orthorhombic NiSi(001) covered by tetragonal Sr₂Nb₅O₉(001) by r2SCAN+rVV10 → work of separation W_sep 1.54 J m⁻², shortest interatomic distance across the interface 1.77 Å, work function difference (Sr₂Nb₅O₉ minus NiSi) -1.70 eV